{"formula": "orthorhombic GdRuCu intermetallic", "sg": "Imma", "xc": "DFT-r2SCAN", "absorptive part of the interband relative permittivity at 0.5 eV": 56, "absorptive part of the interband relative permittivity at 0.75 eV": 52, "absorptive part of the interband relative permittivity at 1 eV": 32, "absorptive part of the interband relative permittivity at 1.25 eV": 33, "absorptive part of the interband relative permittivity at 1.5 eV": 34, "absorptive part of the interband relative permittivity at 2 eV": 26}